Simulation summary

1. monoclinic Cd7 S2 Se3 Te2 (#8), As_Te (site 2 of 2), 1 in 6: DFT-PBEsol (remark: doubtful: it includes the strain energy of another functional's geometry) substitution energy 1.10 eV